DFT results

MgHf2ZrN4 (Imma) was studied in DFT-r2SCAN, where its intensity reflection coefficient at 450 nm equals 5 %, its intensity reflection coefficient at 550 nm equals 55 %, its intensity reflection coefficient at 633 nm equals 67 % and its intensity reflection coefficient at 650 nm equals 69 %.

Y₂Mg₃Al₂ (Cmmm, orthorhombic) was studied in DFT-r2SCAN, where its intensity reflection coefficient at 450 nm equals 63 %, its intensity reflection coefficient at 550 nm equals 64 %, its intensity reflection coefficient at 633 nm equals 65 % and its intensity reflection coefficient at 650 nm equals 66 %.

Mg₂Pd₈Sb (Immm, orthorhombic) was studied in DFT-r2SCAN, where its intensity reflection coefficient at 450 nm equals 52 %, its intensity reflection coefficient at 550 nm equals 57 %, its intensity reflection coefficient at 633 nm equals 62 % and its intensity reflection coefficient at 650 nm equals 62 %.

Within DFT-r2SCAN, Sc₃MgPd₄ (R-3m, rhombohedral) is found to have an intensity reflection coefficient at 450 nm of 28 %, an intensity reflection coefficient at 550 nm of 42 %, an intensity reflection coefficient at 633 nm of 57 % and an intensity reflection coefficient at 650 nm of 62 %.

Within DFT-r2SCAN, ScAu₂In₂ (Pmmn, orthorhombic) is found to have an intensity reflection coefficient at 450 nm of 55 %, an intensity reflection coefficient at 550 nm of 60 %, an intensity reflection coefficient at 633 nm of 63 % and an intensity reflection coefficient at 650 nm of 62 %.

Ti₂Ni₄Cu₃ (P-3m1, trigonal) was studied in DFT-r2SCAN, where its intensity reflection coefficient at 450 nm equals 54 %, its intensity reflection coefficient at 550 nm equals 59 %, its intensity reflection coefficient at 633 nm equals 56 % and its intensity reflection coefficient at 650 nm equals 57 %.

Within DFT-r2SCAN, NbMn4Ru (F-43m) is found to have an intensity reflection coefficient at 450 nm of 59 %, an intensity reflection coefficient at 550 nm of 63 %, an intensity reflection coefficient at 633 nm of 62 % and an intensity reflection coefficient at 650 nm of 62 %.

La5CuZn4 (P4/mmm) was studied in DFT-r2SCAN, where its intensity reflection coefficient at 450 nm equals 64 %, its intensity reflection coefficient at 550 nm equals 61 %, its intensity reflection coefficient at 633 nm equals 57 % and its intensity reflection coefficient at 650 nm equals 57 %.

MoNi₄Pt₃ (I4/mmm, tetragonal) was studied in DFT-r2SCAN, where its intensity reflection coefficient at 450 nm equals 69 %, its intensity reflection coefficient at 550 nm equals 70 %, its intensity reflection coefficient at 633 nm equals 70 % and its intensity reflection coefficient at 650 nm equals 71 %.

Nb₃Fe₂ (P4/mmm, tetragonal) was studied in DFT-r2SCAN, where its intensity reflection coefficient at 450 nm equals 55 %, its intensity reflection coefficient at 550 nm equals 56 %, its intensity reflection coefficient at 633 nm equals 57 % and its intensity reflection coefficient at 650 nm equals 58 %.

Within r2SCAN+rVV10, PdSn₄Se₃ (Pm, monoclinic) is found to have an intensity reflection coefficient at 450 nm of 52 %, an intensity reflection coefficient at 550 nm of 54 %, an intensity reflection coefficient at 633 nm of 56 % and an intensity reflection coefficient at 650 nm of 56 %.

Within DFT-r2SCAN, La₃Mg₇Rh₄ (C2/m, monoclinic) is found to have an intensity reflection coefficient at 450 nm of 56 %, an intensity reflection coefficient at 550 nm of 56 %, an intensity reflection coefficient at 633 nm of 58 % and an intensity reflection coefficient at 650 nm of 59 %.

MnP-type palladium monogermanide was studied in DFT-r2SCAN, where its intensity reflection coefficient at 450 nm equals 54 %, its intensity reflection coefficient at 550 nm equals 56 %, its intensity reflection coefficient at 633 nm equals 54 % and its intensity reflection coefficient at 650 nm equals 54 %.

Within DFT-r2SCAN, ScCoNiSn (F-43m, cubic) is found to have an intensity reflection coefficient at 450 nm of 41 %, an intensity reflection coefficient at 550 nm of 51 %, an intensity reflection coefficient at 633 nm of 57 % and an intensity reflection coefficient at 650 nm of 58 %.

Within DFT-r2SCAN, Ti₅GaAs₂ (I4/mcm, tetragonal) is found to have an intensity reflection coefficient at 450 nm of 44 %, an intensity reflection coefficient at 550 nm of 49 %, an intensity reflection coefficient at 633 nm of 52 % and an intensity reflection coefficient at 650 nm of 53 %.

Within DFT-r2SCAN, Mn₆FeCo (P4/mmm, tetragonal) is found to have an intensity reflection coefficient at 450 nm of 56 %, an intensity reflection coefficient at 550 nm of 57 %, an intensity reflection coefficient at 633 nm of 57 % and an intensity reflection coefficient at 650 nm of 57 %.